Computed values

At the SOGGA11 level, TiMoNiAl (F-43m, cubic) (remark: without LO-TO splitting) shows a top zone-centre optical mode of 288 cm-1.